SbSeO (space group C2) was studied in HLE17, where its computed direct gap E$_g$,dir equals 1.488 eV.

Within PBEsol, PdPt$_3$Ni$_4$Ge$_2$Ti$_2$ (space group I4mm) (remark: doubtful: the cell and its end members may not have kept one structure) is found to have an excess enthalpy over a mechanical mixture of P4mm Pd$_2$Ni$_2$GeTi and P4mm Pt$_2$Ni$_2$GeTi of -18.71 meV per atom.

Ca3Bi3As2PS3 (space group Cm) was studied in AM05, where its computed energy gap equals 1.08 eV.

Within WC+SOC, Nb$_4$AlC$_3$ MAX phase is found to have a N(E) within ~0.4 eV of E$_F$ of 0.320 states/eV per atom.

Within LDA, a neutral Zn interstitial in Zn3Al2Zr3N8 (space group Cm) (32-atom cell, from the pure elements) (remark: doubtful: it includes the strain energy of another functional's geometry) is found to have a defect formation energy of 2.30 eV.

RuNi$_5$ (space group Pmmn) was studied in PET-OMat-S (machine-learned potential), where its lowest optical-branch frequency at the BZ center (negative for an imaginary mode) equals 92.20 cm⁻¹.

Within BEEF-vdW, a Gd dopant on a Hf site ($\mathrm{Gd_{Hf}}$) in cotunnite HfO$_2$ (space group Pnma) (on 1 of 8 sublattice sites) (remark: doubtful) is found to have a net spin magnetic moment per cell of 6.481 μ_B and a largest local magnetic moment (spin contribution) of 6.743 μ_B.

Within LDA, a nanosheet of SnTeS$_4$ (space group C2/m) (1 layer thick) is found to have an electron affinity χ of 5.32 eV.

Within LDA, a Ni dopant on a Mg site ($\mathrm{Ni_{Mg}}$) in MgSiO$_3$ post-perovskite (space group Cmcm) (on 1 of 10 sublattice sites) is found to have a computed E$_{LUMO}$ − E$_{HOMO}$ of 1.242 eV.

Within r2SCAN, a Pd dopant on a Pt site ($\mathrm{Pd_{Pt}}$) in PtTe$_5$ (space group Cmmm) (on 1 of 6 sublattice sites) (remark: doubtful) is found to have a substitution energy E$_{sub}$ of 0.06 eV.

Within PBEsol, the (100) surface of Pd$_4$AuSn (space group C2/m) (16.7 Å thick) is found to have a vacuum work function of 4.63 eV.

The (100) surface of Ag$_2$SiSe$_3$ (space group Cmc2$_1$) (18.0 Å thick) was studied in HSE06, where its mean distance to the closest neighbouring atom equals 2.378 Å, its film thickness (nucleus to nucleus) equals 16.27 Å and its minimum nearest-neighbour distance equals 2.224 Å.

A neutral In vacancy in Ca5Cu2In (space group Fmmm) (32-atom cell) was studied in r2SCAN, where its average outward displacement of the defect's nearest neighbors equals 0.035 Å and its largest displacement of a host atom equals 0.183 Å.

Within PBEsol, a (11-20)-oriented slab of LaScSe$_2$ (≈12-Å-thick layer with the outermost La substituted by Y, indices in the ordered crystal's lattice basis) is found to have a mean distance to the closest neighbouring atom of 2.722 Å, a separation of the outermost nuclei along the surface normal of 10.12 Å and a d$_{NN}$ between a substituted site and the rest of the film of 2.745 Å.

Within HSE06, a neutral Ti-site vacancy ($\mathrm{V_{Ti}}$) in Ba$_3$Ti$_2$InO$_9$ (space group P-3m1) (30-atom host supercell) is found to have a N(E) within ~0.4 eV of E$_F$ of 0.176 states/eV per atom, a near-E$_F$ spin polarization of -80.17 %, a net spin magnetic moment per cell of 6 μ_B and a largest local magnetic moment (spin contribution) of 0.969 μ_B.

A neutral Nb antisite on the Ti site ($\mathrm{Nb_{Ti}}$) (site 2 of 2) in Ti$_2$HfNb$_2$C$_5$ (space group R3m) (vs. pure elements, 40 atoms/cell) was studied in PBEsol, where its defect formation energy equals 0.40 eV.

Au$_4$Cu$_4$In (space group I4/m) was studied in HSE06 (remark: doubtful: it includes the strain energy of another functional's geometry), where its formation energy per atom equals -0.06 eV per atom.

A Ge dopant on an As site ($\mathrm{Ge_{As}}$) in AsOF (space group P2$_1$/c) (on 1 of 8 sublattice sites) was studied in DD-r²SCANH (remark: doubtful), where its computed max. energy gap near E$_F$ equals 4.413 eV.

A Fe dopant on an Al site ($\mathrm{Fe_{Al}}$) (site 1 of 3) in Pd$_4$NiAl$_5$ (space group P4/mmm) (on 1 of 20 sublattice sites) was studied in PBEsol, where its N(E) within ~0.4 eV of E$_F$ equals 0.417 states/eV per atom, its near-E$_F$ spin polarization equals -14.56 %, its net spin magnetic moment per cell equals 3.213 μ_B and its largest local magnetic moment (spin contribution) equals 3.024 μ_B.

Within r2SCAN, a neutral F-site vacancy ($\mathrm{V_{F}}$) in TlGaF$_6$ (space group R-3) (32-atom host supercell) is found to have a largest displacement of a host atom of 0.477 Å.

Within HISS, the (010) surface of Ba$_2$CN$_2$I$_2$ (space group C2/m) (9.5 Å thick) is found to have a computed energy gap of 4.48 eV.

Within PET-OMat-S (machine-learned potential), RhAu$_8$ (space group I4/mmm) is found to have a V/N of 17.5 Å^3/atom.

Within PET-OMat-S (machine-learned potential), a neutral Nb vacancy in Nb3Au (space group Pm-3n) (32-atom cell, Au-rich) is found to have a defect formation energy of 2.05 eV.

Within r2SCAN, a Cd dopant on an Al site ($\mathrm{Cd_{Al}}$) in Sc$_2$Co$_3$Al (space group R-3m) (on 1 of 4 sublattice sites) (remark: doubtful: the cells may be in different spin or electronic states, so their differences needn't come from the stated change) is found to have a lattice constant a of 4.952 Å, a c-axis lattice parameter of 12.69 Å, an average of the 6 shortest interatomic distances from the doping site of 2.617 Å and a ΔV$_{atom}$/V$_{atom}$ of 7.286 %.

Within TM, the (001) surface of PtPS (space group P213) (5.8 Å film) is found to have a N(E) within ~0.2 eV of E$_F$ of 0.401 states/eV per atom.

A Hf dopant on an Al site ($\mathrm{Hf_{Al}}$) (6-fold site) in Pt$_2$Al$_3$ (space group P-3m1) (on 1 of 18 sublattice sites) was studied in r²SCAN+SOC (remark: doubtful: it includes the strain energy of another functional's geometry), where its substitution energy E$_{sub}$ equals 0.85 eV.

Within PET-OMat-S (machine-learned potential), Hf4GeSi (space group P4/mcc) is found to have a lowest optical-branch frequency at the BZ center (negative for an imaginary mode) of 94.54 cm⁻¹.

Within r2SCAN, the (010) surface of GdSeO3Cl (space group Pnma) (3.5 Å film) is found to have an electron affinity χ of 3.19 eV.

Within LDA, the (001) surface of BaSnS$_3$ (space group Pnma) (7.3 Å thick) (remark: doubtful: it includes the strain energy of another functional's geometry) is found to have a surface energy σ of 0.74 J/m^2.

Within TASK, a (11-20)-oriented slab of CaPtAl$_2$ (≈9-Å-thick layer with the outermost Al substituted by In, indices in the ordered crystal's lattice basis) is found to have a N(E) within ~0.2 eV of E$_F$ of 0.438 states/eV per atom.

The (001) surface of Y$_4$CTe$_2$ (space group C2/m) (21.8 Å thick) was studied in r2SCAN, where its vacuum work function equals 2.73 eV.

Within HSEsol, a nanosheet of NbTeSeI$_2$ (space group C2/m) (1 layer thick) is found to have a computed direct gap E$_g$,dir of 1.973 eV.